Simulation summary

- α-quartz GeO2, uniaxially strained by +1.5% along [1-100]: PET-MAD-S 1.6 (machine-learned potential) elastic strain energy 0.460 meV atom⁻¹, uniaxial normal stress (compression negative) 0.698 GPa